Calculated properties

Formula & Case & Functional & Remark & Distance from the attacked Si to the leaving N [Å] & Distance from the attacked Si to the molecule's Br [Å] & Distance from the molecule's Br to the transferred H [Å] & Distance from the leaving N to the transferred H [Å] \\
\hline
a-SiBCN (8 at.% H, Si$_{28}$B$_{24}$N$_{54}$C$_8$H$_{10}$ supercell) & reaction Si-N + HBr → Si-Br + H-N of one molecule with one Si-N bond, reacting Si–N bond of 1.76 Å, one selected for a low-lying TS, attacked Si 4-fold coordinated by N, leaving N with 1 H and 2 Si neighbours at 123° and 123° to the bond, product state & r2SCAN+rVV10 & the glass is a bond-switching model; the molecule splits at another bond first; the attacked bond doesn't fully break & 2.15 & 2.40 & 2.78 & 1.03 \\